| compound | symmetry | case | method | result |
|---|---|---|---|---|
| Al₃Ga₅N₆P₂ | Cm, #8 | boron replacing aluminum (BAl) (site 3 of 3), 1 in 6 | BEEF-vdW | density of states within about 0.4 eV of the Fermi level 0.036 states/eV per atom |
| Al₂AuTi₃ (110) surface | P4/mmm, #123 | 8.0 Å film | vdW-DF3-opt1 | density of states within about 0.2 eV of the Fermi level 1.262 states/eV per atom |